CsCoO2 (P212121, orthorhombic); r2SCAN+U; theoretical density 5.16 g/cm3; decomposition energy ΔEd (compound minus competing phases) 21 meV/atom